Simulation summary

Calculations on an O atom (bonded to 2 In and 1 Zn; to 2 In and 2 Zn without the defect; 2.66 Å from the defect) at an O vacancy (charge +2; the missing O was bonded to 3 In and 1 Ga; nearest metals In at 2.2 Å, Ga at 2.4 Å, In at 2.4 Å, In at 2.6 Å and Ga at 3.4 Å) in amorphous InGaZnO4 with DFT (r2SCAN) (remark: such values missed their lab check; a learned potential made the glass) yield a ¹⁷O quadrupole coupling constant (C_Q) of 3.49 MHz and a quadrupole asymmetry parameter η of 0.46.